{"compound": "La3Ni4P4O2", "space_group": "I4/mmm", "method": "r²SCAN", "shear modulus G [GPa]": 51, "elastic modulus [GPa]": 133}
{"compound": "La31Pb", "space_group": "#221", "method": "r²SCAN", "shear modulus G [GPa]": 12, "elastic modulus [GPa]": 32}
{"compound": "LaY15Pt16P16", "space_group": "#42", "method": "r²SCAN", "shear modulus G [GPa]": 53, "elastic modulus [GPa]": 140}
{"compound": "double perovskite Ca2FeMoO6", "method": "r²SCAN", "shear modulus G [GPa]": 83, "elastic modulus [GPa]": 215}
{"compound": "Fe3B4", "space_group": "#71", "method": "r²SCAN", "shear modulus G [GPa]": 162, "elastic modulus [GPa]": 404}
{"compound": "TiAsTe", "space_group": "#71", "method": "r2SCAN+rVV10", "shear modulus G [GPa]": 73, "elastic modulus [GPa]": 173}
{"compound": "AgSn4Se8", "space_group": "R-3m", "method": "r2SCAN+rVV10", "shear modulus G [GPa]": 24, "elastic modulus [GPa]": 60}
{"compound": "Ir3Si4", "space_group": "#62", "method": "r²SCAN", "shear modulus G [GPa]": 109, "elastic modulus [GPa]": 280}